DFT results

zinc-blende CdS (F-43m), N on S's site / G0W0 from r2SCAN + r2SCAN relaxation energies (remark: not converged with the cell's size; not checked against measurements) / (0/-1) acceptor level above the valence band 0.64 eV
a Si dangling bond (backed by two N and one O) with added F near the interface of Si4O5N2 on Si(001), 4.1 Å into the amorphous Si4O5N2 from interface 1 / HISS (remark: one site in one model; the site was built around H, so may be tight; a lower structure may be missing; not checked against measurements) / ΔE_pass (molecular F2 reference, E_F at Si midgap, negative if exothermic) -4.95 eV / energy change on passivation by HF, giving off 1/2 H2, with the Fermi level at the centre of the silicon band gap (negative if energy is released) -1.91 eV
reaction tmm* → CH2C(CH)CH2* + H* on Si-terminated tetragonal MoSi2(112), tmm: trimethylenemethane / rev-vdW-DF2 (remark: not checked against measurements) / ΔE_rxn (species adsorbed separately) 0.10 eV
Cu-decorated Σ9 (221)[1-10] symmetric tilt grain boundary in fcc Rh, substituting for Rh, 1.15 solute atoms per nm² / PBEsol + Landauer transport (remark: the same calculation in r2SCAN missed its lab check on pure metals' clean boundaries; may not be converged) / added area-specific resistance vs. the undoped boundary 0.047 fΩ m² / resistance–area product (RA) 0.454 fΩ m² / average reflection probability R 50.5 % / conductance per area from the Landauer formula 1.112 ×10¹⁵ S/m²
4H-silicon carbide (#186), O interstitial adjacent to an O interstitial, 4H polytype, charge -1, spin 1/2, about C1 symmetry, nucleus: C with 4 Si at 1.86 to 1.90 Å, 2.92 Å from the atom with the most spin / r2SCAN on HSE06 geometries (remark: this charge is never the stable one) / local spin population from Voronoi analysis 0.031 electrons
formation of HCN* and an adsorbed hydrogen atom from CH2N* on silicon-terminated C49-type TiSi2(021) (Miller indices for a < c < b) / optB88-vdW//rev-vdW-DF2 (remark: not checked against measurements) / ΔE_rxn (species adsorbed separately) 0.21 eV
thermal ALD of RhAl on Al/Rh-terminated RhAl(110) from Rh(acac)(CO)2, then Al(CH3)3, doses: 10 Pa for 2 s then 100 Pa for 10 s, with 5 s purges, acac: acetylacetonate / a mean-field microkinetic model on r2SCAN+rVV10//rev-vdW-DF2 (worse than guessing on published processes) (remark: this model missed its lab check; the model has no sink for the precursor's carbon, so any that stays limits growth; saturation is unsure, as dense layers rebuild the surface; no growth of RhAl, with solid C favoured; that may be false, as this functional puts deposition too far uphill) / net Al atom uptake per ALD cycle at 100 °C 0.00 atoms/nm² / net Rh atom uptake per ALD cycle at 100 °C 0.00 atoms/nm²
N(CH3)2* on mixed Ru/Si-terminated RuSi(110) (CsCl structure) / RPBE//rev-vdW-DF2 (remark: the same calculation in rev-vdW-DF2 missed its lab check) / ΔE_f (vs. CH4(g), NH3(g), H2(g)) 2.69 eV
gas-phase dissociative electron attachment e⁻ + AlMe3(AsH3) → AlMe3⁻ + AsH3 / CCSD(T)//ωB97X-D3(BJ) (remark: not checked against measurements) / 0 K thermochemical limit for the reaction 0.34 eV
PtYSi (#62), r2SCAN structure, axes b < a < c / LAK / ballistic conductance per unit area across the (111) plane 0.512 ×10¹⁵ S/m²
calcium fluoride (#225), fluorite-type structure, in tension along [110], other stresses relaxed / r²SCAN (remark: past the first instability in r2SCAN) / E_strain at tensile strain ε = 12.5% 54.9 meV/atom / E_strain at tensile strain ε = 15% 75.3 meV/atom / E_strain at tensile strain ε = 17.5% 97.4 meV/atom / E_strain at tensile strain ε = 20% 120.7 meV/atom / E_strain at tensile strain ε = 22.5% 144.9 meV/atom / E_strain at tensile strain ε = 25% 169.4 meV/atom
single Mn atom on unsupported 1H-phase MoSe2 monolayer with a Mo vacancy and three of the Se atoms bonded to it also missing, cut from the upper face / rev-vdW-DF2 on r2SCAN+rVV10 geometries (remark: the same calculation in r2SCAN+rVV10 missed its lab check; the top is a crossing of two electronic states) / energy of the transition state for crossing the sheet, with the free atom as zero -4.16 eV / energy at the through-sheet saddle point with respect to an adatom on the defect-free sheet -3.55 eV
zinc-blende gallium arsenide, Ga monovacancy, charge 0, spin 3/2, about C3v symmetry, nucleus: As with 3 Ga at 2.46 Å, with the most spin / HSE (remark: the isotropic part lacks core polarization; in a test radical the isotropic part was over 25% off the all-electron value) / ⁷⁵As principal hyperfine coupling constant of smallest magnitude 52.4 MHz / ⁷⁵As A-tensor principal value (second largest in magnitude) 52.4 MHz / ⁷⁵As A-tensor principal value A_3 (ordered by increasing magnitude) 235 MHz
reaction MoO2Cl2* + H* → MoO2Cl* + HCl* on the Mo(110) surface / optB88-vdW//rev-vdW-DF2 (remark: the same calculation in rev-vdW-DF2 missed its lab check; probably too high; only an estimate, as no saddle converged) / activation barrier with respect to the separately adsorbed reactants 2.47 eV
amorphous InGaZnO_x (In/Ga/Zn molar ratio 3/1/2), O atom (bonded to 2 In and 1 Zn; to 2 In and 2 Zn without the defect; 3.07 Å from the defect) at an O vacancy holding one H (charge +1; as H on metal; the missing O was bonded to 3 In and 1 Zn; nearest metals Zn at 1.7 Å, In at 2.2 Å, In at 2.5 Å, In at 2.6 Å and In at 3.4 Å) / HSE06 on r2SCAN geometries (remark: such values missed their lab check; a learned potential made the glass; includes a lasting rearrangement of the glass) / ¹⁷O quadrupolar coupling constant C_Q 5.09 MHz
gas-phase reaction MoO2Br2 + C6H5OH → MoO(OC6H5)(OH)Br2, second reactant: a molecular model of a phenolic hydroxyl; surface modeled: an oxidised carbon mask, or a resist / r2SCAN-D4//ωB97X-D3(BJ) (remark: not checked against measurements) / ΔH_rxn at 298 K -37.7 kJ/mol
cubic scandium oxide (#206), S substituting for O / G0W0 from r2SCAN + r2SCAN relaxation energies (remark: the host's gap may be too narrow; not converged with the cell's size; not checked against measurements) / (+2/0) transition level above the valence band 2.12 eV
a 3-atom Au cluster on bare TaC(100), lowest form found, unreacted with the surface / GGA-PBEsol (remark: the same calculation in r2SCAN+rVV10 missed its lab check) / energy released per atom when isolated adatoms aggregate into the cluster (positive if exothermic) 0.24 eV / detachment energy of one atom to an isolated adatom 0.52 eV / energy per atom above the bulk-metal reference 0.67 eV / cohesive energy per atom of the adsorbed cluster, including its bonding to the surface, vs. free atoms (positive = bound) 3.06 eV
gaseous Mo(O2CH)2, name: bis(formato)molybdenum / ωB97M-V//ωB97X-D3(BJ) (remark: not checked against measurements; a ground state's spin is unsure) / adiabatic EA with rearrangement of the anion 0.59 eV / anion vertical detachment energy (after anion rearrangement) 2.57 eV
Ru(C2H5)Cp(CO)2 adsorbed on Ru(0001) precovered with 7.5 H per nm², 1.59 nm² cell / r2SCAN+rVV10//rev-vdW-DF2 (remark: the same calculation in rev-vdW-DF2 missed its lab check on clean surfaces) / adsorption energy E_ads (negative = bound) -3.08 eV / adsorption energy difference from the bare surface (positive if weaker) 0.24 eV
amorphous InGaZnO_x (In/Ga/Zn molar ratio 3/1/1), O atom (bonded to 2 In and 1 Ga at 1.85 to 2.19 Å), defect-free, quenched sample 2 / r²SCAN (remark: such values missed their lab check; a learned potential made the glass) / ¹⁷O quadrupolar coupling constant C_Q 5.46 MHz / asymmetry η_Q of the quadrupole coupling tensor 0.49
amorphous HfO2 with 6.7 F per nm², reaction MoF6 → MoF5* + F* (with one of the surface's O pulled off it and onto the Mo in the product's settled form), 1.19 nm² cell / optB88-vdW//r2SCAN+rVV10 (remark: r2SCAN+rVV10 missed its lab check on barriers; includes a rearrangement of the surface; one patch of a glass that a learned potential made; the slab has a lower form) / activation barrier relative to the adsorbed state 0.04 eV
gaseous Mo(NtBu)2H, name: bis(tert-butylimido)hydridomolybdenum / ωB97M-V//ωB97X-D3(BJ) (remark: not checked against measurements) / vertical ionisation energy (VIE) 7.08 eV / first adiabatic ionization energy 6.64 eV
gas-phase reaction GaH2(OtBu) → GaH2 + OtBu / a collision-limit estimate on r2SCAN-D4//PBE0-D3(BJ) (remark: not checked against measurements) / log10(k∞,max/s⁻¹) at 200 °C -23.0 / log10(k∞,max/s⁻¹) at 300 °C -15.7 / log10(k∞,max/s⁻¹) at 400 °C -10.7